DFT results

## indium monophosphide (InP) (F-43m), titanium on the indium sublattice at the P-core 90° Shockley partial dislocation, Burgers vector 1/6⟨112⟩, line along ⟨110⟩, glide plane (111), core structure: glide set, with the double-period reconstruction, one defect per 16.7 Å of line
r2SCAN results
d_NN(Ti) at the dislocation core, q = 0: 2.40 angstrom
Löwdin charge on Ti at the dislocation core in charge state 0: 0.92 e
Hirshfeld μ(Ti), core site, charge state 0: 0.83 μB
core-centre distance of the minimum-energy site, charge 0: 2.6 angstrom
excess Voronoi volume of its most stable site in the clean dislocation core, for charge state 0: -0.1 %